Calculated properties

We ran harmonic transition-state theory on rev-vdW-DF2 on the elementary step HCOOH* → HCO* + OH* on Mo(321) at an F precoverage of 10.8 nm⁻² (A = 1.11 nm²) (remark: this method missed its lab check on clean surfaces' barriers) and found that its log10 of the forward rate constant in s⁻¹ (200 °C) is 8.3, its log10 of the forward rate constant in s⁻¹ (300 °C) is 8.9 and its log10 of the forward rate constant in s⁻¹ (400 °C) is 9.4.
When a copper–carbon defect pair (Cu_{i}–C_{O}) in alpha-quartz SiO2 (charge +2, spin 1/2, about C1 symmetry, nucleus: O with 2 Si at 1.68 to 1.69 Å and 1 Cu at 1.86 Å, 2.54 Å from the atom with the most spin) is calculated with PBEsol on HSE06 geometries (remark: may be spin-contaminated), the isotropic ¹⁷O hyperfine coupling a is 4.70 MHz, the axial ¹⁷O hyperfine coupling b (A∥ = a + 2b) is 2.20 MHz, the quadrupole coupling eQVzz/h of ¹⁷O is 5.84 MHz and the net spin on the atom (in its Voronoi cell) is 0.001 electrons.
We ran r²SCAN on substitutional chromium on the boron site (Cr_{B}) in zinc-blende BN (spin-polarized, total moment 2 μB at charge state +1 and 3 μB at charge state 0) (remark: such values missed their lab check) and found that its emission width at 0 K (electron capture at charge +1) is 0.50 eV and its emission width at 0 K (hole capture at charge 0) is 0.53 eV.
We ran transition-state theory on RPBE on a single W adatom on Cu(111) with Ru in a quarter of its top layer (remark: not checked against measurements; the adatom is metastable, as it's lower once it enters or rearranges the surface; the slab's magnetism may be an artefact; the added element's arrangement is assumed; the prefactor is assumed, and may be tenfold off) and found that its rate per path of hopping in the easiest direction (25 °C) is 1600 s⁻¹, its rate per path of hopping in the easiest direction (100 °C) is 170000 s⁻¹, its rate per path of hopping in the easiest direction (250 °C) is 3.8e+07 s⁻¹ and its rate per path of hopping in the easiest direction (400 °C) is 8e+08 s⁻¹.
We ran r²SCAN on an O atom (neighbours Zn at 2.05 Å (which has 5 O), In at 2.13 Å (6 O), In at 2.14 Å (6 O), In at 2.28 Å (6 O); 2.55 Å from the defect) at an O vacancy holding one H (charge -1; as H on metal; the missing O was bonded to 1 In and 3 Zn; nearest metals Zn at 1.3 Å, In at 2.0 Å, Zn at 2.1 Å, Zn at 2.3 Å and Zn at 3.1 Å) in amorphous In-Zn oxide (In:Zn = 1:3) (remark: such values missed their lab check; a learned potential made the glass; it may ionize in a larger cell; metals trap two of the electrons, and in HSE06 such forms are almost never as stable as charge +1) and found that its quadrupole coupling C_Q of ¹⁷O is 2.64 MHz and its field-gradient asymmetry η is 0.57.
We ran BEEF-vdW on rev-vdW-DF2 geometries on an ordered monolayer of the carboxylic acid C13H23F3O2 (R-COOH → RCOO* + ½ H2, R = 12,12,12-trifluorododecyl) on clean Co(0001) single-crystal surface (remark: not checked against measurements; a small difference, which magnifies errors) and found that its reaction energy per added molecule (on going from 3.17 to 3.81 per nm², negative if favourable) is -1.6 eV and its reaction energy per added molecule (on going from 3.81 to 4.76 per nm², negative if favourable) is -1.2 eV.
We ran r²SCAN on an O atom (neighbours Ga at 1.84 Å (which has 4 O), Ga at 1.98 Å (5 O), In at 2.14 Å (6 O); 2.47 Å from the defect) at interstitial H (charge -1; as H on metal; nearest metals Ga at 1.8 Å, In at 1.9 Å, Zn at 3.0 Å, In at 3.4 Å and In at 3.4 Å) in In-Ga-Zn oxide (amorphous, 3:1:1 metal atomic ratio) (remark: not checked against measurements; a learned potential made the glass; usually not the lowest form at this charge; without the cell's charged background, about 0.2 eV higher per unit of positive charge; with the core hole its sign may differ) and found that its initial-state O 1s binding-energy shift (relative to its element's mean in the defect-free film) is -0.21 eV and its initial-state O 1s binding-energy shift (relative to the same atom without the defect) is -0.68 eV.
When the reaction 5 Ti(CH3)2Cp2(g) + 13 SiCl4(g) + 36 H2(g) → Ti5Si3(s) + 10 cyclo[CH(SiH3)CHCHCHCH](g) + 5 C2H4(g) + 52 HCl(g) is calculated with rev-vdW-DF2 (remark: this method missed its lab check, putting depositions too far uphill), the electronic reaction energy is 48.65 eV, the reaction free energy with each gas at 1 bar (200 °C) is 35.24 eV, the reaction free energy with each gas at 1 bar (300 °C) is 32.54 eV and the reaction free energy with each gas at 1 bar (400 °C) is 29.89 eV.
We ran LC-ωPBE-D3(BJ)/SMD//B3LYP-D4 on aqueous Ge–N bond cleavage by H2O in GeF3-NHGe(OH)3 (oxidized Ge nitride surface cluster) (pure water, 3 explicit water molecules added, via the associative pathway) (remark: this method missed its lab check) and found that its Gibbs energy barrier at 25 °C (largest rise from the reactants or any minimum reached first) is 44.4 kJ/mol and its log10 of the Eyring rate per bond in s⁻¹ (25 °C, in pure water) is 5.0.
When interstitial H in cubic BAs (F-43m) (net spin 1 μB at charge 0 and 0 μB at charge -1, in a metastable form at charge 0) is calculated with r²SCAN (remark: from an extrapolated curve; such values missed their lab check), the relaxation energy (charge 0, from the geometry of charge -1) is 0.21 eV and the Huang Rhys factor (charge 0, from the geometry of charge -1) is 7.5.
We ran ωB97M-V//ωB97X-D3(BJ) on the gas-phase ligand exchange CoCl2 + Si2H6 → CoHCl + SiH3SiH2Cl (remark: not checked against measurements) and found that its reaction enthalpy at 298 K is 70.2 kJ/mol, its Gibbs energy of reaction at 100 °C and 1 bar is 62.1 kJ/mol, its Gibbs energy of reaction at 200 °C and 1 bar is 59.4 kJ/mol, its Gibbs energy of reaction at 300 °C and 1 bar is 56.6 kJ/mol and its Gibbs energy of reaction at 400 °C and 1 bar is 53.7 kJ/mol.
When a vacancy–calcium defect pair (V_{Al}–Ca_{Al}) in w-AlN (spin-polarized, total moment 0 μB at charge state 0 and 1 μB at charge state -1) is calculated with HISS (remark: a lower electronic state was found; such values missed their lab check), the emission width at 0 K (electron capture at charge 0) is 0.69 eV and the emission width at 0 K (hole capture at charge -1) is 0.68 eV.
We ran r²SCAN on a Ga atom (bonded to 4 O; 2.80 Å from the defect) at an O vacancy with one H 2.4 Å away (charge -1; as H on metal; the missing O was bonded to 2 Ga and 1 Zn; the metals nearest to the vacant site are Ga at 1.5 Å, Zn at 1.7 Å, Ga at 2.1 Å, Ga at 2.6 Å and Ga at 2.9 Å) in amorphous Ga-Zn-O with Ga:Zn = 5:1 (remark: such values missed their lab check; a learned potential made the glass; metals trap two of the electrons) and found that its quadrupole coupling C_Q of ⁷¹Ga is -23.0 MHz and its field-gradient asymmetry η is 0.68.
We ran optB88-vdW on rev-vdW-DF2 geometries on an ordered monolayer of the amine C18H39N (R-NH2 → RNH2*, R = octadecyl) on uncoated beta-Mo2N(001) (1-molecule cell, 5.54 molecules/nm²) (remark: not checked against measurements; r2SCAN+rVV10's magnetism here may be an artefact; the uncoated surface has a lower, rebuilt form) and found that its reaction energy per molecule (from the uncoated surface and the gas, negative if favourable) is -3.06 eV.
When polar orthorhombic (Pca21) Hf0.5Zr0.5O2 with Ca on 3.12% of the cation sites and Ta on 6.25% of the cation sites (no applied stress, one SQS realization with cell contents Zr15Hf14Ta2CaO64) is calculated with r²SCAN+rVV10, the mean static permittivity (at fixed strain) is 23.4, the static permittivity along the long axis a (at fixed strain) is 20.5, the static permittivity along b (at fixed strain) is 25.5 and the static permittivity along the polar axis c (at fixed strain) is 24.1.
When V_O+H near the SiO2/Si0.75Ge0.25(110) interface, with the Si0.75Ge0.25 strained to Si (depth in a-SiO2 = 0.3 Å, relative to interface 1) is calculated with HSE (remark: one site in one model), the net spin moment (charge state -1) is 0.00 μB, the length of the H atom's shortest bond, to Si (charge state -1) is 1.521 Å and the intrinsic atomic orbital (IAO) charge of the H atom (charge state -1) is -0.14 e.
When SiGe (F-43m) at a substitutional O doping level of 7.3×10²⁰ cm⁻³ (Ge-site dopant fraction x = 3.12%) (ordered alloy, periodic array of neutral dopants, at the undoped r2SCAN lattice, site symmetry mm2, no spin-orbit coupling) is calculated with r²SCAN (remark: not checked against measurements; one dopant per cell can't show mixed charge states), the number of free carriers per dopant in the host's bands is 0.00.
We ran r²SCAN+rVV10//rev-vdW-DF2 on the reaction AlH(Cp)* → AlH* + (Cp)* on Al/Cu-terminated θ-CuAl2(101) (remark: the same calculation in rev-vdW-DF2 missed its lab check; DFT didn't follow the whole path) and found that its activation barrier from the adsorbed reactant is 0.59 eV.
We ran B3LYP-D4/C-PCM on the second transition state in the aqueous oxidation of the Si-Si bond of SiH2-SiH2 in the ring SiH2(SiH2)5 (a cluster model of amorphous silicon) by H2O2 (3 further explicit waters, etchant at 1 mol/L, multistep oxidation; at this point: Si-O forms, Si-Si breaks, O-O breaks and H transfer) and found that its Si-Si distance (bond to the leaving group) is 2.448 Å and its magnitude of the imaginary frequency is 434 cm-1.
We ran r²SCAN+rVV10 on the reaction Si-C + HCl → Si-Cl + H-C of one molecule with one Si-C bond in amorphous SiOCN with 11% H (modelled as Si40O40N18C10H14) (at one 1.88 Å bond picked as typical, with the attacked Si bonded to 2 O and 2 C, and the leaving C to 2 H and 2 Si at angles of 106°, 107° and 120° to the bond) (remark: the glass is a bond-switching model) and found that its zero-point correction to the energy of the molecule beside the bond before it reacts (relative to the free gas and the empty glass) is 0.06 eV, its zero-point correction to the transition-state energy (relative to the free gas and the empty glass) is -0.02 eV and its zero-point correction to the reaction energy (from the free gas and the empty glass) is 0.16 eV.
We ran HSE06 (partly with r²SCAN force constants) + T-matrix on the copper interstitial (Cu_{i}) in zinc-blende BP (defect charge of +1) (remark: not checked against measurements) and found that its lowest resonant phonon-scattering frequency (sharp or broad, from the scattering phase shifts) is 4.0 THz.
We ran r²SCAN+rVV10 on a free-standing (10-10) film of 10 cation layers cut from α (corundum, R-3c) Ga2O3 (indexed on a 5.0 × 5.0 × 13.4 Å cell, bare) (remark: not checked against measurements) and found that its surface energy (mean of both faces) is 2.03 J/m², its energy relative to the bulk β (C2/m) phase is 423.7 meV per cation, its energy of the crystal that it was cut from relative to the bulk β (C2/m) phase is -1.3 meV per cation and its magnitude of the difference between its faces' vacuum levels is 0.00 eV.
We ran HSE06 on r²SCAN geometries on GaAs (F-43m) at a substitutional P doping level of 6.9×10²⁰ cm⁻³ (As-site dopant fraction x = 3.12%) (neutral dopants on a regular lattice, r2SCAN cell of the dopant-free crystal, SOC off) (remark: not checked against measurements) and found that its energy of the conduction valley at L relative to the band edge (undoped host) is 0.411 eV and its change on doping in the energy of the conduction valley at L relative to the band edge is -0.002 eV.
When polar orthorhombic (Pca21) Hf0.5Zr0.5O2 ((011) layer under equibiaxial strain of +1%, one Hf16Zr16O64 special quasi-random cell, domain-wall-free polarization reversal through the tetragonal phase) is calculated with GGA-PBEsol (remark: not checked against measurements), the switching barrier is 62.9 meV per formula unit and the spontaneous polarization (half the charge switched along c) is 52.0 μC/cm².
When a Ga atom (bonded to 4 O; 3.12 Å from the defect) at an O vacancy holding one H (charge +1; as H on metal; the missing O was bonded to 1 Ga and 3 Zn; nearest metals Zn at 2.0 Å, Zn at 2.0 Å, Ga at 2.1 Å, Zn at 2.1 Å and Ga at 3.2 Å) in amorphous Ga-Zn-O with Ga:Zn = 1:1 is calculated with LAK on r²SCAN geometries (remark: such values missed their lab check; a learned potential made the glass), the quadrupole coupling C_Q of ⁷¹Ga is 19.1 MHz.
When Pd diffusing along the Σ11 (113)[1-10] STGB of fcc Rh is calculated with r²SCAN (remark: this method missed its lab check), the energy of the substitutional Pd above the most stable state of Pd there is 0.00 eV and the energy of the pair of substitutional Pd and a vacancy on Rh sites above the most stable state of Pd there is 1.42 eV.
When a Zr atom (in Cl3Zr; bonded to 3 Cl, and to 2 O of the surface) of the adsorbed product of the step ZrCl4 → ZrCl3* + Cl* on clean m-HfO2(-111) (at a coverage of 0.76/nm²) is calculated with HSE06 ΔSCF on r²SCAN+rVV10 geometries (remark: its lab check passed, but had no case like this; its calibration, in a metal, may not carry over; the product may have lower forms; less sure for a transition metal in a compound), the core-level Zr 3d5/2 binding energy (from the vacuum level of the adsorbate-free surface, calibrated to one measured line) is 187.65 eV.
When an In atom (bonded to 6 O; to 5 O without the defect; 3.48 Å from the defect) at interstitial H (charge -1; as H on metal; nearest metals Zn at 1.7 Å, Zn at 1.7 Å, Zn at 2.6 Å, Zn at 2.7 Å and Zn at 3.0 Å) in In-Ga-Zn oxide (amorphous, 2:1:3 metal atomic ratio) is calculated with r²SCAN (remark: not checked against measurements; a learned potential made the glass; usually not the lowest form at this charge; includes a lasting rearrangement of the glass; without the cell's charged background, about 0.2 eV higher per unit of positive charge; with the core hole its sign may differ), the initial-state In 1s binding-energy shift (relative to its element's mean in the defect-free film) is -0.14 eV and the initial-state In 1s binding-energy shift (relative to the same atom without the defect) is -0.45 eV.
When an O atom (bonded to 2 Ga and 2 Zn; 3.15 Å from the defect) at interstitial H (charge -1; as a hydroxyl; nearest metals In at 2.6 Å, Ga at 2.6 Å, In at 2.7 Å, Ga at 2.8 Å and In at 2.8 Å) in In-Ga-Zn oxide (amorphous, 2:3:1 metal atomic ratio) is calculated with LAK on r²SCAN geometries (remark: such values missed their lab check; a learned potential made the glass; metals trap two of the electrons, and in HSE06 such forms are almost never as stable as charge +1; includes a lasting rearrangement of the glass), the quadrupole coupling C_Q of ¹⁷O is 3.25 MHz.
When the gas-phase dissociative electron attachment e⁻ + Hf(NH2)3(NMe2) → Hf(NH2)3 + NMe2⁻ is calculated with CCSD(T)//ωB97X-D3(BJ) (remark: not checked against measurements), the thermochemical threshold energy at 0 K is 3.58 eV.
We ran ωB97X-D3(BJ) on the exchange reaction SiF4(g) + SiH2Cl2(g) → SiHF3(g) + SiHCl2F(g) and found that its Si-H distance (new bond in the first product) is 1.46 Å, its Si-H Mayer bond order (new bond in the first product) is 0.97, its Hirshfeld charge on the Si in the first product is 0.61 e, its Si-F distance (new bond in the second product) is 1.59 Å, its Si-F Mayer bond order (new bond in the second product) is 1.15 and its Hirshfeld charge on the Si in the second product is 0.43 e.
We ran G0W0@ωB97X-D3(BJ)//ωB97X-D3(BJ) on gaseous MgCp(NCO) (name: (cyclopentadienyl)(isocyanato)magnesium) and found that its binding energy of occupied level 1 (counted from the highest, with levels of like energy grouped) is 9.4 eV.